Calculated properties

We ran r²SCAN+rVV10 on BaMgIr (P4/nmm) and found that its bulk modulus is 45 GPa.
We ran r2SCAN on Sc2Zr2GeS8 (C2/m) and found that its bulk modulus is 43 GPa.